{"formula": "NbTi2CrN4", "sg": "Cm", "case": "FM configuration", "xc": "PBEsol", "total magnetic moment per atom [μB per atom]": 0.23}
{"formula": "TaMoTiO6", "sg": "P-31c", "case": "+1.5% uniaxial deformation along [11-20]", "xc": "HSE06", "total magnetic moment per atom [μB per atom]": 0.33}
{"formula": "CrCaF6", "sg": "R-3", "xc": "r2SCAN+SOC", "total magnetic moment per atom [μB per atom]": 0.25}
{"formula": "Co4MnGe6", "sg": "I-42m", "xc": "r²SCAN", "total magnetic moment per atom [μB per atom]": 0.46}
{"formula": "chromium(II) selenide", "sg": "I-4m2", "xc": "AM05+SOC", "total magnetic moment per atom [μB per atom]": 0.00}
{"formula": "Cu3BaO4", "sg": "Cmmm", "case": "-2.25% uniaxial deformation along [100]", "xc": "r²SCAN", "remark": "doubtful", "total magnetic moment per atom [μB per atom]": 0.12}
{"formula": "InFe2Ti", "sg": "P4/mmm", "xc": "PBEsol+SOC", "total magnetic moment per atom [μB per atom]": 0.26}
{"formula": "TiMnLaGe2", "sg": "I-4m2", "xc": "optB88-vdW", "total magnetic moment per atom [μB per atom]": 0.33}